Within r²SCAN molecular dynamics, the recoil ejection of ZnF from the surface of wz-ZnO(10-10) (bare, then O exchanged for 2 F, 0.7/nm²) (8.314 eV outward normal kick, whole ZnF moiety with shared ligands, anchored by 2 Zn-O, 1 Zn-F and 1 F-Zn bonds, Zn 1.36 Å below the highest atom, 1.34 nm² cell, 0 K, 1 trajectory) is found to have a force pulling the ZnF back (at 13.54 fs) of 3.33 eV/Å, a force pulling the ZnF back (at 24.92 fs) of 3.72 eV/Å, a force pulling the ZnF back (at 40.88 fs) of 3.40 eV/Å, a force pulling the ZnF back (at 62.09 fs) of 2.91 eV/Å, a force pulling the ZnF back (at 88.87 fs) of 1.37 eV/Å and a force pulling the ZnF back (at 124.86 fs) of 0.19 eV/Å.